First-principles data

Formula & Space group & Method & Smallest separation between any tellurium atom and another atom [Å] \\
\hline
monoclinic TeS$_2$ & C2, #5 & HSE06+D3 & 2.417 \\